{"formula": "cubic HfTa₃C₄", "sg": "Pm3̄m, #221", "xc": "PBEsol+SOC", "highest phonon energy ħω_max [meV]": 91}
{"formula": "monoclinic Sr₂Pd₂In", "sg": "C2/c, #15", "xc": "r2SCAN", "highest phonon energy ħω_max [meV]": 20}
{"formula": "LaPtSn", "sg": "P-62m", "xc": "r2SCAN", "highest phonon energy ħω_max [meV]": 21}
{"formula": "cubic Ru₂VGa", "sg": "Fm3̄m, #225", "xc": "r2SCAN", "highest phonon energy ħω_max [meV]": 40}
{"formula": "RhSn", "sg": "P213", "xc": "r2SCAN", "highest phonon energy ħω_max [meV]": 27}
{"formula": "hexagonal Zr₆GaBi₂", "sg": "P6̄2m, #189", "xc": "r2SCAN", "highest phonon energy ħω_max [meV]": 36}
{"formula": "tetragonal LaIrIn₅", "sg": "P4/mmm, #123", "xc": "PBEsol+SOC", "highest phonon energy ħω_max [meV]": 23}
{"formula": "tetragonal CaLa₄Te₅", "sg": "I4/mmm, #139", "xc": "PBEsol+SOC", "highest phonon energy ħω_max [meV]": 22}
{"formula": "monoclinic Sr₂Rh₂Zn₃", "sg": "C2/m, #12", "xc": "r2SCAN", "highest phonon energy ħω_max [meV]": 28}
{"formula": "hexagonal HfMoP", "sg": "P6̄2m, #189", "xc": "r2SCAN", "highest phonon energy ħω_max [meV]": 56}
{"formula": "tetragonal ordered Ta₀.₈Nb₀.₂", "sg": "I4/m, #87", "xc": "r2SCAN", "highest phonon energy ħω_max [meV]": 25}
{"formula": "β-MoGe2", "sg": "I4/mmm", "xc": "r2SCAN", "highest phonon energy ħω_max [meV]": 36}